DFT results

Calculations on Ca2N [R-3m] (at 2 GPa) with PBEsol yield a (V − V0)/V0 of -5.136 %.

Calculations on w-BN [P63mc] (at 9 GPa) with PBEsol yield a (V − V0)/V0 of -2.209 %.

With r²SCAN, we obtain for α-GeTe (at 2 GPa) a (V − V0)/V0 of -5.369 %.

Calculations on γ-TiAl [P4/mmm] (at 10 GPa) with PBEsol yield a (V − V0)/V0 of -6.956 %.

With PBEsol, we obtain for cristobalite-like BPO4 (at 4.5 GPa) a (V − V0)/V0 of -7.384 %.

With PBEsol, we obtain for AlB2-type ScB2 [P6/mmm] (at 6 GPa) a (V − V0)/V0 of -2.815 %.

Calculations on delta-Ni2Al3 (at 2 GPa) with PBEsol yield a (V − V0)/V0 of -1.351 %.

With r²SCAN, we obtain for hcp Cd (at 4 GPa) (remark: doubtful: the cell's symmetry or starting geometry may have kept it from a lower structure) a (V − V0)/V0 of -8.374 %.

Calculations on T2-MgAl2C2 [P-3m1] (at 8 GPa) with PBEsol yield a (V − V0)/V0 of -5.175 %.

Calculations on 2H-SnS2 [P-3m1] (at 1 GPa) with PBE+D3(BJ) yield a (V − V0)/V0 of -3.059 %.

Calculations on wurtzite BP [P6_3mc] (at 3 GPa) with PBEsol yield a (V − V0)/V0 of -1.698 %.

Calculations on O3-type CoNaO2 (at 7.5 GPa) with PBEsol yield a (V − V0)/V0 of -4.404 %.

With PBEsol, we obtain for rutile SnO2 (at 8 GPa) a (V − V0)/V0 of -3.799 %.

With PBEsol, we obtain for α-MoB2 [P6/mmm] (at 10 GPa) a (V − V0)/V0 of -2.890 %.

With PBEsol, we obtain for ε-TaN [P-62m] (at 3 GPa) a (V − V0)/V0 of -0.892 %.

Calculations on tetragonal TiPbO3 [P4mm] (at 5 GPa) with PBEsol yield a (V − V0)/V0 of -5.992 %.